DFT results

[DFT-r2SCAN] GaNbO4 (C2/m), -1.5% biaxial strain in the (001) plane: static relative permittivity = 14.0
[DFT (LDA)] Nb5TaIr2 (P-4m2): average DOS within approximately ±0.2 eV of the Fermi level = 0.651 states/eV per atom
[PET-OMat-S (machine-learned potential)] CaLuTeSe (R3m) (remark: without LO-TO splitting): highest optical phonon frequency at Γ = 187 1/cm
[DFT-HSE06] Sc2SeS (R-3m): formation enthalpy = -1.92 eV/atom
[DFT (LDA)] PdAg2Sn4 (R-3m), at the lattice parameters of PdCu2Sn4: average DOS within approximately ±0.2 eV of the Fermi level = 0.377 states/eV per atom
[DFT-PBEsol] Pd5Ni (P4/mmm): average DOS within approximately ±0.2 eV of the Fermi level = 1.749 states/eV per atom, spin polarisation near the Fermi level = -37.93 %, Voigt–Reuss–Hill shear modulus = 66.83 GPa, Hill-averaged Young's modulus = 180.8 GPa, single-crystal elastic constant C11 = 307.8 GPa, single-crystal elastic constant C12 = 126.9 GPa
[DFT-PBEsol] MgSeF (C2/m): formation enthalpy = -2.01 eV/atom
[DFT-PBEsol] Gd3Cu2AgO6 (C2/m): ρ = 6.907 g/cm³, nearest-neighbor distance averaged over all atoms = 1.969 Å, lattice constant a = 6.216 Å, length of lattice vector b = 10.74 Å, lattice parameter c = 6.139 Å, interaxial angle β in the conventional cell = 109.6 °
[DFT-PBEsol] CdIn2PbCl6 (R3): mean atomic volume = 29.8 Å3/atom
[DFT-HSE06] SrCdS2O8 (P-3m1) (remark: without LO-TO splitting): highest optical phonon frequency at Γ = 1226 1/cm
[r²SCAN+rVV10] Hf2SnS6 (P-3m1): lattice constant a = 3.640 Å, lattice parameter c = 17.73 Å, ρ = 5.453 g/cm³, nearest-neighbor distance averaged over all atoms = 2.551 Å
[DFT-r2SCAN] Mn2OsC6As6 (P-31m): mean atomic volume = 22.0 Å3/atom